Calculated properties

With DFT (r2SCAN), we obtain for an O atom (bonded to 3 In; 2.65 Å from the defect) at an O vacancy with one H 3.8 Å away (charge -1; as H on metal; the missing O was bonded to 3 In; the metals nearest to the vacant site are In at 1.8 Å, In at 1.9 Å, In at 2.2 Å, In at 3.5 Å and In at 3.5 Å) in amorphous form of In2O3 (remark: not checked against measurements; a learned potential made the glass; it may ionize in a larger cell; metals trap two of the electrons, and in HSE06 such forms are almost never as stable as charge +1; without the cell's charged background, about 0.2 eV higher per unit of positive charge; with the core hole its sign may differ) an initial-state O 1s core-level shift (CLS) from the mean O binding energy in the defect-free film of -0.07 eV and an initial-state O 1s core-level binding energy shift relative to the same atom in the defect-free structure of 0.07 eV.
Calculations on the W_Hf-Sc_Hf associate in monoclinic hafnium dioxide (charge +2, spin 1/2, about C1 symmetry, nucleus: O with 3 Hf at 2.04 to 2.18 Å, 2.74 Å from the atom with the most spin) with hybrid DFT (HSE06) yield a principal component of A(¹⁷O) with the smallest absolute value of -0.23 MHz, an oxygen-17 hyperfine interaction tensor eigenvalue with the middle absolute value of -0.67 MHz, a ¹⁷O principal hyperfine coupling constant (largest in magnitude) of -27.1 MHz and an A_iso^core(¹⁷O) of 7.43 MHz.
Calculations on an O atom (bonded to 4 Zn; 3.39 Å from the defect) at interstitial H (charge -1; as a hydroxyl; nearest metals Zn at 2.3 Å, Zn at 2.4 Å, Zn at 2.6 Å, Ga at 2.6 Å and Zn at 2.6 Å) in amorphous Ga-Zn oxide (Ga:Zn = 1:5) with HSE06 on r2SCAN geometries (remark: such values missed their lab check; a learned potential made the glass; metals trap two of the electrons, and in HSE06 such forms are almost never as stable as charge +1; includes a lasting rearrangement of the glass) yield a nuclear quadrupole coupling constant C_Q of ¹⁷O of 1.98 MHz.
Calculations on a C atom (bonded to 2 H, C and Ga; one of 3 alike) of intact adsorbed GaEt3 on Si(100)-(2×1) with one NH2 and one H coadsorbed on each dimer in a non-alternating arrangement along the row (surface concentration Γ = 0.85 nm⁻²) with HSE06 ΔSCF on r2SCAN+rVV10 geometries (remark: its lab check passed, but had no case like this) yield a binding energy Eb of the carbon 1s level with respect to the vacuum level of the surface without adsorbates (calibrated to one measured line) of 287.46 eV.
With rev-vdW-DF2, we obtain for an ordered monolayer of the thiol C11H22S (R-SH → RS* + ½ H2, R = undec-10-enyl) on bare Al(111) (4.15 molecules per nm², 2 per cell) (remark: this kind of calculation missed its lab check) a d_SAM (top uncoated-surface atom to top adsorbate atom, excl. H) of 12.4 Å.
With DFT (r2SCAN), we obtain for wurtzite GaN with Ca on 25% of the cation sites and Ge on 25% of the cation sites (stress-free, one quasi-random Ga24Ca12Ge12N48 cell, lowest unconstrained path found for polarization reversal in 48 formula units) (remark: not checked against measurements) a ferroelectric switching energy barrier of 60.7 meV per formula unit.
Calculations on the V_Zr-V_O associate in ordered Hf0.5Zr0.5O2 (Pc) (1Hf+2Zr-coordinated O site (mean 2.11 Å), net spin polarization 0 μB in the -2 charge state and 1 μB in the -3 charge state) with HISS yield a ΔQ in the one-dimensional configuration coordinate diagram (-2/-3) of 3.12 amu^½ Å and a maximum ionic displacement between the -2 and -3 charge states of 0.30 Å.
With HISS, we obtain for N on O's site next to interstitial H in InGaZnO4 (P2/m) (with its cations ordered, on the O site with 2 Ga + 2 Zn neighbours at a mean 2.03 Å, net spin 1 μB at charge +1 and 0 μB at charge 0, in a metastable form at charge 0) (remark: one charge is never the lowest (negative U); the pair isn't bound at some charges; such values missed their lab check) a relaxation energy in charge state +1, from the equilibrium geometry of charge state 0 of 1.31 eV, a Huang–Rhys S of the final charge state +1 after a vertical transition at the geometry of charge state 0 of 48, an energy of the effective phonon mode at charge +1, 1D configuration coordinate for the +1/0 transition of 24 meV, a relaxation energy in charge state 0, from the equilibrium geometry of charge state +1 of 1.51 eV, a Huang–Rhys S of the final charge state 0 after a vertical transition at the geometry of charge state +1 of 47 and an energy of the effective phonon mode at charge 0, 1D configuration coordinate for the +1/0 transition of 29 meV.
With TASK, we obtain for C on Si's site near the interface of SiO2 on the polar faces of 4H-SiC (5.2 Å into the amorphous SiO2 from interface 2, the C face, (000-1), of 4H-SiC against SiO2, at a site bonded to 4 O) (remark: one site in one model; one charge is only metastable; the same calculation in HSE06 missed its lab check) a thermodynamic transition level ε(+1/0) relative to the 4H-SiC valence band maximum of -0.77 eV and a thermodynamic transition level ε(0/-1) relative to the 4H-SiC valence band maximum of 4.61 eV.
With DFT (r2SCAN), we obtain for a Ga atom (neighbours O at 1.84, 1.86 and 1.88 Å; nearest metal Ga at 3.01 Å; 2.94 Å from the defect) with the most spin in its sphere at an O vacancy holding one H (charge 0; as H on metal; the missing O was bonded to 1 In and 2 Ga; nearest metals Ga at 1.8 Å, In at 2.2 Å, Ga at 2.3 Å, Ga at 3.3 Å and Ga at 3.7 Å) in amorphous indium gallium oxide with an atomic In:Ga ratio of 1:2 (remark: a learned potential made the glass; this form is never the stable one in HSE06) a s-projected atomic spin population (PAW sphere) of 0.130 electrons, a l = 1 projected spin population in the atom's PAW augmentation sphere of 0.123 electrons and a d contribution to the atomic spin moment inside the PAW sphere of 0.001 electrons.
Calculations on Be diffusion via vacancies in tantalum disilicide (P6_222) (Si-site species + V_Si pair, chemical-potential range cut off by elemental precipitation or spontaneous vacancies, stability against other compounds not imposed) with RPBE on r2SCAN geometries (remark: the same calculation in r2SCAN missed its lab check; diffusion in real samples may be far faster) yield an activation energy for diffusion including vacancy formation in the tantalum-rich limit of 2.09 eV and an activation energy for diffusion including vacancy formation in the silicon-rich limit of 2.76 eV.
With LAK with a full core hole on r2SCAN geometries, we obtain for an O atom (neighbours Zn at 1.93 Å (which has 4 O), Zn at 1.97 Å (4 O), In at 2.08 Å (5 O)) in amorphous indium zinc oxide with an atomic In:Zn ratio of 1:5 (melt-quench model no. 1, without defects, 1 eV smearing, energy calibration from the experimental ZnO peak position) (remark: such values missed their lab check; a learned potential made the glass) an O K-edge onset energy (σ = 0.25 Mb) of 531.15 eV, a center of mass of the O K-edge XAS spectrum between 528 and 548 eV of 538.34 eV, a position of the 1st of 3 absorption peaks at the O K edge of 534.5 eV, an energy of the 2nd of 3 maxima in the oxygen K-edge X-ray absorption spectrum of 539.6 eV and a photon energy at the 3rd of 3 O K-edge absorption maxima of 547.2 eV.
Calculations on the reaction Ir(hfac)(CO)2(g) + 4 CH3CH(CH3)OH(g) → Ir(s) + 4 CH3C(CH3)O(g) + 3/2 C2H2(g) + 4 CO(g) + 6 HF(g) (hfac: hexafluoroacetylacetonate) with ωB97M(2) with measured sublimation enthalpies (remark: the same calculation in ωB97M-V missed its lab check) yield a reaction enthalpy ΔH at T = 298 K of 4.78 eV.
Calculations on vanadium (V, which isn't a vacancy) on Y's site in cubic Y2O3 (Ia-3) (on the Y site with 6 O neighbours at a mean 2.28 Å, net spin 1 μB at charge +1 and 2 μB at charge 0) with DD-r2SCAN (remark: a real capture probably passes through an excited state; the carrier changes its orbital on the way; such barriers missed their lab check, and real ones can be far lower) yield a Marcus barrier height for electron trapping at the defect with charge +1 of 1.32 eV.
Calculations on the reaction O-Sn(OMe)3* + H2O → O-Sn(OH)(OMe)2* + MeOH (co-reactant's ligand exchange; following O-H* + Sn(OMe)4 → O-Sn(OMe)3* + MeOH; the grafted Sn is bonded to one O and one OH of the surface) on (101) face of α-cristobalite (SiO2) bearing 4.9 single silanols (≡Si–OH) per square nanometre (slab area 1.63 nm² per cell) with r2SCAN+rVV10 (remark: this method missed its lab check on barriers) yield an activation energy Ea measured from the adsorbed state of 0.35 eV, an ETS relative to the separated reactants of -0.63 eV, a reverse barrier from the adsorbed products of 0.35 eV and an overall barrier Eb (biggest climb from any state to a downstream state, up to and including desorption) of 1.04 eV.
Calculations on NiCl2* → NiCl* + Cl* on I-precovered Ni/Si-terminated NiSi(111) (5.2 I/nm²) (cell cross-section 1.16 nm^2) with RPBE//rev-vdW-DF2 (remark: the layer rearranges into a higher form than its reference, and a lower one may exist; it may split as it lands; the barrier may be too high, as the path starts above the reactants' lowest state; the saddle has no imaginary mode on a rigid slab; the saddle is mainly another motion than the bond's breaking) yield an Ea from the adsorbed reactant of 0.41 eV.